First-principles data

When F solute at the fcc Rh Σ3 (112)[1-10] STGB (1.41 solutes per nm² of boundary) is calculated with r2SCAN (remark: this method missed its lab check), the segregation energy from its most stable site in bulk Rh (negative if bound) (most stable site) is -1.05 eV.